First-principles data

With r²SCAN-L, we obtain for the Sn_Ga defect in GaAuTi4C2 (P-6m2, No. 187) (substitution level 1/4) a N(E) within ~0.4 eV of EF of 0.572 states/eV per atom.
With HISS, we obtain for CuPd2La2 (Immm, No. 71) a N(E) within ~0.4 eV of EF of 0.564 states/eV per atom.
Calculations on PtPd8Te6 (Pm, No. 6) (pair arrangement: intermediate) with OFR2 yield a N(E) within ~0.4 eV of EF of 0.551 states/eV per atom.
Calculations on the Hf_Pu defect in Ga6Pu (P4/nbm, No. 125) (substitution level 1/4) with DFT-PBEsol (remark: not the ground state) yield a N(E) within ~0.4 eV of EF of 0.914 states/eV per atom, a spin polarization around the Fermi energy of 71.66 %, a net magnetic moment of the simulation cell (spin only) of 16.3 Bohr magnetons and a largest local spin magnetic moment μ_spin of 4.981 Bohr magnetons.
Calculations on the La_Sr defect (15-fold site) in Ga4Ir2Sr3 (C2/m, No. 12) (substitution level 1/12) with hybrid DFT (HSE06) yield a N(E) within ~0.4 eV of EF of 0.482 states/eV per atom.
With HSEsol, we obtain for the Sr_i (q = 0) defect in Ga6Sr (P4/mmm, No. 123) (28 atoms/cell) a N(E) within ~0.4 eV of EF of 0.232 states/eV per atom.
Calculations on W6V5Ta (Immm, No. 71) with r²SCAN-L yield a N(E) within ~0.4 eV of EF of 0.885 states/eV per atom.
With vdW-DF-cx, we obtain for W5MoBa2Se6 (Pm, No. 6) (remark: doubtful) a N(E) within ~0.4 eV of EF of 0.390 states/eV per atom.
Calculations on Cd3AlPd12 (Im-3m, No. 229) with LAK yield a N(E) within ~0.4 eV of EF of 0.781 states/eV per atom.
Calculations on PdAg2Y3Si2Ge (Amm2, No. 38) with LAK yield a N(E) within ~0.4 eV of EF of 0.358 states/eV per atom.
Calculations on the Co_Pt defect in InPd4PtGe (P4/mmm, No. 123) (substitution level 1/4) with DFT-PBEsol yield a N(E) within ~0.4 eV of EF of 0.526 states/eV per atom, a spin polarization around the Fermi energy of -29.38 %, a net magnetic moment of the simulation cell (spin only) of 1.963 Bohr magnetons and a largest local spin magnetic moment μ_spin of 1.845 Bohr magnetons.
With HSE12s, we obtain for NiPS (Pca21) a N(E) within ~0.4 eV of EF of 0.462 states/eV per atom.
Calculations on the Pd_La (q = 0) defect (12-fold site) in Pd5La2Ge2 (P4/mmm, No. 123) (36 atoms/cell) with r²SCAN+SOC yield a N(E) within ~0.4 eV of EF of 0.501 states/eV per atom.
With optB88-vdW, we obtain for Cd substituting for In in SrIr2In2 (I4/mmm) (1 in 10) a N(E) within ~0.4 eV of EF of 0.511 states/eV per atom.
Calculations on Ni4Pd4Mn (I4/mmm, No. 139) with hybrid DFT (HSE06) yield a N(E) within ~0.4 eV of EF of 0.314 states/eV per atom, a spin polarization around the Fermi energy of -35.47 % and a largest local spin magnetic moment μ_spin of 4.111 Bohr magnetons.
Calculations on Nb2Mo2S3Se5 (P3m1) with hybrid DFT (HSE06) yield a N(E) within ~0.4 eV of EF of 0.371 states/eV per atom.